compound; space group; case; functional; result
Pt3Ag7; Pmm2; -; HSE12s; DOS within ~0.2 eV of E_F 0.371 states/eV per atom
CaPuO4; R-3m; neutral Ca-on-Pu antisite, 24-atom cell; HSE06; "net magnetic moment of the simulation cell (spin only) 4 μB; maximum site-projected spin moment 1.099 μB"